crystal & case & method & remark & result \\
\hline
α-quartz silicon dioxide & pair made of a Si vacancy and C at the Si position, charge -3, spin 1/2, about C1 symmetry, nucleus: Si with 4 O at 1.60 to 1.62 Å, part of the defect, 4.0 Å from the atom with the most spin & DD-PBE0 on HSE06 geometries & HSE06, which gave the structure, may spread the hole too far & net unpaired spin inside the atomic Voronoi polyhedron 0.000 electrons \\
(100) surface of Si$_{0.5}$Ge$_{0.5}$ in the 2×1 reconstruction with one Cl at each end of every dimer & etch step (*Ge)SiCl3 + *Ge-Cl → *Ge-*Ge + SiCl4(g), where the two that stay were already bonded before the step (SiCl4 leaving, with a neighbour's Cl; once the site has reacted with 2 HCl), Si site with initial Si-Cl bond lengths of 2.03, 2.03 and 2.04 Å and Si-Ge of 2.43 Å, cleavage of the 2.43 Å bond, 1.22 nm² surface cell & transition-state theory on RPBE//r²SCAN+rVV10 & r2SCAN+rVV10 missed its lab check on barriers; includes the strain of a crowded layer; one random arrangement of the alloy & log10(k/s⁻¹) for barrier crossing at 25 °C 4.8; log10(k/s⁻¹) for barrier crossing at 250 °C 8.4; log10(k/s⁻¹) for barrier crossing at 600 °C 10.3 \\
cubic boron monoarsenide & Fe at the B position, +1 charge state, 1 × 10²⁰ defects per cm³, excluding phonon scattering by free carriers & HSE06 (partly with r²SCAN force constants) + T-matrix and Boltzmann transport & the same calculation in r2SCAN missed its lab check on dopants that give free carriers; from a small supercell, whose images affect the defect strongly & average inverse relaxation time for phonon-defect scattering at 1.5 THz (force-constant change ΔK only) 0.22 ns⁻¹; average inverse relaxation time for phonon-defect scattering at 2 THz (force-constant change ΔK only) 0.72 ns⁻¹; average inverse relaxation time for phonon-defect scattering at 3 THz (force-constant change ΔK only) 4.5 ns⁻¹; average inverse relaxation time for phonon-defect scattering at 4 THz (force-constant change ΔK only) 86 ns⁻¹; average inverse relaxation time for phonon-defect scattering at 6 THz (force-constant change ΔK only) 61 ns⁻¹; average inverse relaxation time for phonon-defect scattering at 8 THz (force-constant change ΔK only) 30 ns⁻¹ \\
clean (0001) surface of ruthenium & HfCl4 adsorbed on a full inhibitor layer of benzotriazole (bound by benzotriazole → C6H5N3*; 1.9 per nm²), less one molecule per cell,, lateral cell area: 1.57 nm² & transition-state theory on optB88-vdW//r²SCAN+rVV10 & not checked against measurements; with estimated vibrations & activation energy for molecular desorption from the Arrhenius equation at 250 °C 2.61 eV; common logarithm of k$_{des}$ in s⁻¹ for the molecularly adsorbed species leaving intact at 150 °C -13.5; common logarithm of k$_{des}$ in s⁻¹ for the molecularly adsorbed species leaving intact at 250 °C -7.5; common logarithm of k$_{des}$ in s⁻¹ for the molecularly adsorbed species leaving intact at 350 °C -3.5 \\
interstitial Cl in amorphous Ga-Zn-O with an Ga/Zn atomic ratio of 2/1 & E$_{F}$ = E$_{CBM}$, with respect to ½Cl$_{2}$, site geometry at charge -1: chloride ion, d(Cl–Ga) = 2.29 and 2.60 Å & HISS & a learned potential made the glass; not checked against measurements; one site in one model & E$_{f}$ (q = -1) -1.59 eV \\
interstitial F in amorphous In-Zn oxide (In:Zn = 1:5) & charge -1, as a fluoride ion, with F bonded to In at 2.13 Å, In at 2.38 Å & DFT (r2SCAN) & a learned potential made the glass & ω$_{max}$ of the defect (harmonic, host fixed) 377 1/cm; net Bader charge of that fluorine atom -0.81 e \\
zinc-blende indium(III) arsenide & interstitial Mn, chemical potentials referenced to the elemental phases & r²SCAN+rVV10 with HSE06 band edges & a lower state may be missing; not checked against measurements & defect formation energy with E$_{F}$ halfway between the VBM and CBM 0.04 eV; most stable charge state with the Fermi level at midgap 2 e \\
the transition state of the gas-phase silylation TiCl4 + SiH2Cl2 → Ti(SiHCl2)Cl3 + HCl & singlet path & ωB97X-D3(BJ) & - & magnitude of the imaginary vibrational frequency 478 1/cm; Ti–H bond length (additional bond between the reactants) 2.01 Å; MBO of the extra Ti–H bond between the two reactants 0.15; Cl–Si bond length (additional bond between the reactants) 2.87 Å; MBO of the extra Cl–Si bond between the two reactants 0.13; Hirshfeld charge of the first reactant fragment -0.03 e \\
a-InGaZnO$_{4}$ model prepared by cooling at 270 K/ps & In atom (bonded to 6 O; to 5 O without the defect; 2.87 Å from the defect) at interstitial H (charge -1; as a hydroxyl; nearest metals Ga at 2.5 Å, Zn at 2.6 Å, Zn at 2.7 Å, In at 2.7 Å and Zn at 2.8 Å) & DFT (r2SCAN) & such values missed their lab check, which had only other elements; a learned potential made the glass; it may ionize in a larger cell; metals trap two of the electrons, and in HSE06 such forms are almost never as stable as charge +1; includes a lasting rearrangement of the glass & C_Q(¹¹⁵In) 267 MHz; η (EFG) 0.51 \\
amorphous In-Ga oxide (In:Ga = 1:5) & H atom (neighbours Ga at 1.57 Å (which has 4 O); nearest O at 2.74 and 2.82 Å) at an O vacancy holding one H (charge -1; as H on metal; the missing O was bonded to 1 In and 2 Ga; nearest metals Ga at 1.9 Å, In at 2.0 Å, Ga at 2.4 Å, Ga at 3.4 Å and Ga at 3.6 Å) & DFT (r2SCAN) & such values missed their lab check, which had only other elements; a learned potential made the glass; metals trap two of the electrons, and in HSE06 such forms are almost never as stable as charge +1 & nuclear quadrupole coupling constant C_Q of ²H 0.072 MHz; η (EFG) 0.06 \\
O-site N dopant in amorphous InGaZnO (In/Ga/Zn = 1/4/1) & at the oxygen site whose three bonds to gallium measured 1.81, 1.93 and 1.94 Å before defect formation & DD-PBE0 & a learned potential made the glass; not checked against measurements, and a related check on crystals missed; a single hole may be bound too weakly; one site in one model & E$_{CBM}$ - E(0/1+) 1.57 eV; E(0/1+) - E$_{VBM}$ 2.77 eV \\
hydrolytic cleavage of the silicon–oxygen bond of the SiO$_{2}$ model compound Si(OSiH$_{3}$)$_{2}$(OCH$_{3}$)-OSiH$_{3}$ facilitated by aqueous H$_{3}$PO$_{4}$ & with 3 extra explicit water molecules and 1 M etchant, via an associative route & B3LYP-D4/C-PCM & this method missed its lab check & Gibbs free energy increase at 25 °C between the two points that define the ωB97M-V barrier 92.3 kJ mol⁻¹ \\
homogeneous gas reaction in which MoOCl$_{4}$ and SiH(CH$_{3}$)$_{3}$ swap ligands to yield MoH(O)Cl$_{3}$ and SiCl(CH$_{3}$)$_{3}$ & - & ωB97M-V//ωB97X-D3(BJ) & not checked against measurements & enthalpy barrier at 298 K with respect to the free reactants on the singlet potential energy surface 41.8 kJ mol⁻¹ \\
dissociative (e,2e) ionization of gas-phase AlH$_{2}$(CF$_{3}$) to CF$_{3}$⁺ and neutral AlH$_{2}$ & - & B2GP-PLYP-D3(BJ)//ωB97X-D3(BJ) & not checked against measurements & thermodynamic energy threshold E$_{thr}$ at 0 K 12.40 eV \\
TiO$_{2}$ (anatase, 8 f.u.) with Be on 1 of the Ti sites and 2 H in interstitial positions & lowest-energy config. found, stress σ = 0, s.g. P1, ideal anatase axes a ≤ b & DFT-LDA & not checked against measurements & lattice constant a 3.615 Å; cell length b 3.776 Å; lattice parameter c 9.588 Å; cell volume per formula unit 32.70 Å3; maximum deviation from 90° of the angles between lattice vectors 1.9 deg \\
gas-phase reaction ZrI(OMe)3 → ZrI(OMe)2 + OMe & - & a collision-limit estimate on r²SCAN-D4//PBE0-D3(BJ) & not checked against measurements & upper bound on log10(k∞/s⁻¹) at 200 °C -30.6; upper bound on log10(k∞/s⁻¹) at 300 °C -21.9; upper bound on log10(k∞/s⁻¹) at 400 °C -15.7 \\